First-principles data

1. 2×1-reconstructed Si(100) surface with each dimer atom capped by a single hydrogen atom, reaction Si-H* + GaMe3 → Si-Me* + GaHMe2 (ligand's swap with surface hydrogen), 1.18 nm² cell: transition-state theory on HSE06-D3(BJ)//r2SCAN+rVV10 with a ωB97M-V cluster correction (remark: not checked against measurements) log10 of the rate of crossing the barrier in s⁻¹ (from the gas at 1 Torr, per free site, 100 °C) -11.1, log10 of the rate of crossing the barrier in s⁻¹ (from the gas at 1 Torr, per free site, 200 °C) -8.8, log10 of the rate of crossing the barrier in s⁻¹ (from the gas at 1 Torr, per free site, 300 °C) -7.2, log10 of the rate of crossing the barrier in s⁻¹ (from the gas at 1 Torr, per free site, 400 °C) -6.1, log10 of the rate constant of crossing the barrier in s⁻¹ (from the adsorbed state, 100 °C) -5.6, log10 of the rate constant of crossing the barrier in s⁻¹ (from the adsorbed state, 200 °C) -2.0
2. OH-terminated α-cristobalite SiO<sub>2</sub>(101) with 4.9 OH nm⁻² as single silanols, reaction O-Zr(C5H5)(NMe2)2* + NH3 → O-Zr(NH2)(NMe2)2* + CpH (co-reactant's ligand exchange; following O-H* + ZrCp(NMe2)3 → O-Zr(C5H5)(NMe2)2* + HNMe2; the grafted Zr is bonded to one O of the surface), 1.63 nm² cell: transition-state theory on HSE06-D3(BJ)//r2SCAN+rVV10 (remark: r2SCAN+rVV10 missed its lab check on barriers; a barrierless path may exist; a higher saddle may lie on the way; the products lie above the transition state) log10 of the rate of crossing the barrier in s⁻¹ (from the gas at 1 Torr, per free site, 100 °C) -9.2, log10 of the rate of crossing the barrier in s⁻¹ (from the gas at 1 Torr, per free site, 200 °C) -6.6, log10 of the rate of crossing the barrier in s⁻¹ (from the gas at 1 Torr, per free site, 300 °C) -4.9, log10 of the rate of crossing the barrier in s⁻¹ (from the gas at 1 Torr, per free site, 400 °C) -3.7, log10 of the rate constant of crossing the barrier in s⁻¹ (from the adsorbed state, 100 °C) -7.1, log10 of the rate constant of crossing the barrier in s⁻¹ (from the adsorbed state, 200 °C) -2.8
3. Ge(111), with one H on each top Ge atom, etch step (*Ge)3Ge(NH2) + HCl(g) → (*Ge)2GeCl(NH2) + *GeH (HCl breaking the Ge-Ge back bond), 1.25 nm² cell: transition-state theory on RPBE//r2SCAN+rVV10 (remark: r2SCAN+rVV10 missed its lab check on barriers; a higher saddle may lie on the way) log10 of the rate of crossing the barrier in s⁻¹ (from the gas at 1 Torr, per free site, 25 °C) -27.8, log10 of the rate of crossing the barrier in s⁻¹ (from the gas at 1 Torr, per free site, 250 °C) -14.8, log10 of the rate of crossing the barrier in s⁻¹ (from the gas at 1 Torr, per free site, 600 °C) -7.8